When monoclinic Ga4Pd2Y3 (C2/m) is calculated with r²SCAN, the interband contribution to ε2 at 0.5 eV is 52, the interband contribution to ε2 at 0.75 eV is 44, the interband contribution to ε2 at 1 eV is 37, the interband contribution to ε2 at 1.25 eV is 30, the interband contribution to ε2 at 1.5 eV is 24 and the interband contribution to ε2 at 2 eV is 14. We ran r²SCAN on hexagonal AuCoMn4N2 (P-6m2) and found that its cell volume per atom is 11.8 Å3/atom. We ran r²SCAN on orthorhombic FePS (Pmn21) and found that its per-atom electron population of the occupied Fe(3d) states is 6.9, its Fe 3d-band center vs. EF (occupied states) is -2.26 eV, its per-atom electron population of the occupied P(3p) states is 3.4, its P 3p-band center vs. EF (occupied states) is -4.29 eV, its per-atom electron population of the occupied S(3p) states is 4.4 and its S 3p-band center vs. EF (occupied states) is -5.01 eV. We ran r²SCAN on orthorhombic MoTaB3 (Cmcm) and found that its ρλ along the worst axis is 23.8 ×10⁻¹⁶ Ω m². We ran r²SCAN on tetragonal PdIrCaGe2 (I-4m2) and found that its optical reflectivity R at 450 nm is 37 %, its optical reflectivity R at 550 nm is 48 %, its optical reflectivity R at 633 nm is 55 % and its optical reflectivity R at 650 nm is 56 %. We ran r2SCAN+U+rVV10 on monoclinic MnTlCsCl4 (P21/m) and found that its occupied Mn 3d band center relative to the valence band maximum is -2.48 eV, its per-atom electron population of the occupied Cl(3p) states is 5.6 and its occupied Cl 3p band center relative to the valence band maximum is -1.94 eV. When orthorhombic IrRh4Ca2B4 (Fmmm) is calculated with r²SCAN, the σ_abs/V for a small spherical nanoparticle in water at λ = 400–700 nm is 17 μm²/μm³ and the σ_abs/V for a small spherical nanoparticle in water at λ = 700–1350 nm is 4.6 μm²/μm³. We ran r2SCAN+U+rVV10 on CsCaMn2Br8 (P-3) and found that its cell volume per atom is 32.8 Å3/atom. When trigonal UHg3F6 (P-31m) is calculated with r2SCAN+rVV10, the transport spin polarization Pt is 0.0 %. When tetragonal In5AgZr4 (P4/mmm) is calculated with r²SCAN, the ρλ along the worst axis is 25.4 ×10⁻¹⁶ Ω m². When orthorhombic InNa3Rb2O4 (Pnnm) is calculated with r²SCAN, the b-axis hole effective mass is 3.5 m0, the hole mass parallel to the c-axis is 5.4 m0 and the hole effective mass along [100] is 38 m0. We ran r2SCAN+rVV10 shifted to the HSE06 gap on Sc2Br3 (C2/m) and found that its n(0) is 2.63, its ε∞ is 6.91, its real refractive index (589 nm) is 1.83, its birefringence Δn at long wavelengths is 0.091, its Δn at 589 nm is 0.689 and its threshold energy for direct absorption of 1 per micrometer is 1.26 eV. We ran r2SCAN+U on MgMnF5 (P21/c) and found that its valence-band separation Ev1 − Ev2 within the VBM spin channel is 0.00 eV. When Li2AgVCl6 (R3) is calculated with r2SCAN+U, the dNN(V–Cl) is 2.40 Å, the dNN(Li–Cl) is 2.49 Å and the dNN(Ag–Cl) is 2.63 Å. We ran r²SCAN on monoclinic Ga7Pd4Ca3 (C2/m) and found that its average QTAIM atomic volume of Ca is 13.4 Å3, its average QTAIM atomic volume of Pd is 23.1 Å3 and its average QTAIM atomic volume of Ga is 18.1 Å3. We ran r²SCAN on CaCuAs (P63/mmc) and found that its unsigned quadrupole coupling constant (QCC) of Cu is 52.3 MHz, its position of the highest-frequency peak in the copper NQR spectrum is 26.2 MHz, its arsenic electric field gradient (Vzz) is -3.06 ×10²¹ V/m², its quadrupole asymmetry parameter for arsenic is 0.00, its unsigned quadrupole coupling constant (QCC) of As is 23.0 MHz and its position of the highest-frequency peak in the arsenic NQR spectrum is 11.5 MHz. We ran r²SCAN on tetragonal Pd9ZrLa2 (P4/mmm) (remark: metallic, and in good metals electrons carry most of the heat) and found that its electronic contribution to the thermal conductivity at room temperature (Wiedemann–Franz law) is 73 W/mK, its ratio of bulk to shear moduli (K/G) is 2.37, its vl is 4.50 km/s, its sound velocity vT (shear mode) is 2.34 km/s, its average sound velocity is 2.62 km/s, its Debye temperature is 300 K and its glass limit of κ_lat is 0.75 W/mK. We ran r2SCAN shifted to the HSE06 gap with spin–orbit coupling on rhombohedral BiRbSe2 (R-3m) and found that its ordinary index no at 589 nm (E ⊥ c) is 3.89 and its c-axis refractive index at 589 nm is 3.24. We ran r²SCAN on cubic InAgPdMg (F-43m) and found that its average QTAIM atomic volume of Mg is 5.9 Å3, its average QTAIM atomic volume of Pd is 23.6 Å3, its average QTAIM atomic volume of Ag is 21.7 Å3 and its average QTAIM atomic volume of In is 19.1 Å3. We ran r2SCAN+rVV10 on rhombohedral TmTlS2 (R-3m) and found that its conduction-band effective mass parallel to the ab plane is 1.0 m0 and its c-axis electron effective mass is 0.66 m0. We ran r2SCAN+rVV10 on monoclinic PuCuGeTe3 (P21/m) and found that its copper electric field gradient (Vzz) is 1.59 ×10²¹ V/m², its quadrupole asymmetry parameter for copper is 0.47, its unsigned quadrupole coupling constant (QCC) of Cu is 8.48 MHz, its position of the highest-frequency peak in the copper NQR spectrum is 4.40 MHz, its germanium electric field gradient (Vzz) is -4.54 ×10²¹ V/m² and its quadrupole asymmetry parameter for germanium is 0.55. When triclinic CuRb4Si2O7 (P-1) is calculated with r2SCAN+U, the average Rb Bader charge is 0.86 e, the average Cu Bader charge is 1.06 e, the average Si Bader charge is 3.29 e and the average O Bader charge is -1.59 e. We ran r2SCAN+U+rVV10 on RbBiCrI6 (C2) and found that its m*_DOS (electrons) is 5.4 m0, its conduction band effective density of states Nc at room temperature is 3.1e+20 per cm³, its spacing of the two lowest conduction bands in the spin channel of the CBM is 0.81 eV, its density-of-states mass md* for holes is 13 m0, its Nv at room temperature is 1.1e+21 per cm³ and its valence-band separation Ev1 − Ev2 within the VBM spin channel is 0.79 eV. We ran r2SCAN+rVV10 on orthorhombic AuSr4N2 (Cmcm) and found that its total DOS at the Fermi energy calculated with SOC is 0.40 per eV per atom.